With PBEsol, we obtain for Rh<sub>5</sub>Ge (space group C2/m) an average first-shell bond length around the Rh site of 2.750 Å.